Computed values

O grain-boundary diffusion in bcc Mo, Σ9 (221)/[1-10] symmetric tilt boundary by RPBE (remark: the same calculation in r2SCAN missed its lab check) → ΔE_sub of O relative to the most stable O state there 0.37 eV, ΔE(O_i) relative to the most stable O state there 0.00 eV